Calculated properties

orthorhombic LaCuO$_3$ [Pbcm, orthorhombic] was studied in DFT-HSE06, where its calculated smallest direct gap equals 2.63 eV and its calculated E$_g$ (with SOC) equals 2.37 eV.
Within DFT-HSE06, monoclinic CsEuW$_2$O$_8$ [C2/c, monoclinic] is found to have a calculated smallest direct gap of 2.98 eV.